First-principles data

Crystal	Space group	System	Method	Root-mean-square displacement of Ni along one axis at 298 K by r2SCAN [Å]
NbNiSi	Pnma	element: Ni	r2SCAN, harmonic	0.068